DFT results

[mBJ] ordered ZnS0.75Te0.25 (R3m): calculated smallest valence-to-conduction band gap at the same k-point = 1.540 eV
[mBEEF] Nb2Mn3Sn (R-3m): average DOS within approximately ±0.2 eV of the Fermi level = 0.854 states/eV per atom, spin polarization around the Fermi energy = -29.34 %, largest local magnetic moment (spin contribution) = 2.681 μB
[r2SCAN] Cd6SeTe3S2 (C2): calculated Eg = 0.0 eV
[AM05] CrPb3SeTe3 (R3m): average DOS within approximately ±0.2 eV of the Fermi level = 0.423 states/eV per atom, spin polarization around the Fermi energy = 99.42 %, largest local magnetic moment (spin contribution) = 3.759 μB